At the r2SCAN+rVV10 level, CaNi (space group P6₃/mmc) shows a mean Bader basin volume (Ca) of 25.0 Å³ and a mean Bader basin volume (Ni) of 23.6 Å³. At the r2SCAN level, Sc₄RuIr₂ (space group R3̄m) shows a nearest neighbours (Sc–Ir) of 2.74 Å and a nearest neighbours (Sc–Ru) of 2.76 Å. According to r2SCAN, Mg₅Rh₆Zn (space group Immm) has a unscreened plasma energy of free electrons of 6.34 eV, a least unscreened plasma energy over polarisations of 6.05 eV, a lowest plasmon of 15.62 eV, a plasmonic quality −ε1/ε2 at 633 nm of 0.47, a sunlight absorbed by an opaque piece of 32 % and a daylight through a 10 nm film of 37 %. According to r2SCAN, CaYPtCu (space group Amm2) has an interband ε2 (0.5 eV) of 44, an interband ε2 (0.75 eV) of 53, an interband ε2 (1 eV) of 39, an interband ε2 (1.25 eV) of 26, an interband ε2 (1.5 eV) of 18 and an interband ε2 (2 eV) of 13. According to r2SCAN+U+rVV10, CsMn₂SnCl₈ (space group P3̄) has a formation energy of -1.51 eV/atom. According to r2SCAN, MnAuZn3 (space group Cmcm) has an electrons per atom (filled shells, Mn 3d) of 5.7, a band centre from the Fermi level (filled shells, Mn 3d) of -3.43 eV, an electrons per atom (filled shells, Au 5d) of 9.7, a band centre from the Fermi level (filled shells, Au 5d) of -5.57 eV, an electrons per atom (filled shells, Zn 3d) of 10 and a band centre from the Fermi level (filled shells, Zn 3d) of -7.93 eV. According to r2SCAN, TaMn₃Rh₄ (space group P4/mmm) has a states at the Fermi level of 0.21 per eV per atom. At the r2SCAN level, V5Mn4Pd (space group P4/mmm) shows a states at the Fermi level per eV per atom of its element (V 3d) of 0.83, a states at the Fermi level per eV per atom of its element (Mn 3d) of 0.37 and a states at the Fermi level per eV per atom of its element (Pd 4d) of 0.45. According to HSE06, Ce2MnO4 (space group Fd-3m) has a sizes of the largest moments within atomic spheres (Mn) of 4.26 μB and a sizes of the largest moments within atomic spheres (Ce) of 0.92 μB. According to r2SCAN, NbMn₄Rh (space group F4̄3m) has a states at the Fermi level of 0.58 per eV per atom. At the r2SCAN+rVV10 level, Sr₂CaLaTe₄ (space group P2/m) shows a formation energy of -1.93 eV/atom. According to r2SCAN, FeRhF (space group P2/m) has an electrons per atom (filled shells, Fe 3d) of 6.3, a band centre from the Fermi level (filled shells, Fe 3d) of -3.61 eV, an electrons per atom (filled shells, Rh 4d) of 8.3, a band centre from the Fermi level (filled shells, Rh 4d) of -2.44 eV, an electrons per atom (filled shells, F 2p) of 5.7 and a band centre from the Fermi level (filled shells, F 2p) of -6.28 eV. According to r2SCAN, Ag₃Al₄ (space group R3̄m) has an elastic constant (C11) of 138 GPa, an elastic constant (C12) of 75.1 GPa, an elastic constant (C13) of 74.6 GPa, an elastic constant (C33) of 188 GPa, an elastic constant (C44) of 48.0 GPa and an elastic constant (C14) of 8.2 GPa. At the r2SCAN level, BaIrCuGa₂ (space group P4/mmm) shows a unscreened plasma energy of free electrons of 2.86 eV, a least unscreened plasma energy over polarisations of 2.53 eV, a lowest plasmon of 12.25 eV, a sunlight absorbed by an opaque piece of 62 %, a daylight through a 10 nm film of 33 % and a width of hyperbolic range of 0.00 eV. At the r2SCAN+rVV10 level, Rb2NiWS4 (space group Fddd) shows a formation energy of -1.05 eV/atom. At the r2SCAN level, Ba5AgIn4 (space group P4/mmm) shows a resistivity times mean free path along worst axis of 38.0 ×10⁻¹⁶ Ω m².